Q: What does WC give for face-centered cubic ruthenium?
A: The density of states within about 0.2 eV of the Fermi level is 1.106 states/eV per atom and the mean Fermi velocity is 6.695 10⁵ m/s.

Q: What does DFT (PBEsol) give for LiAg2Tl (space group I4/mmm)?
A: The density of states within about 0.2 eV of the Fermi level is 0.317 states/eV per atom.